Computed values

[GGA-PBE] CsRbPtCl6 [F-43m]: static dielectric constant κ = 6.8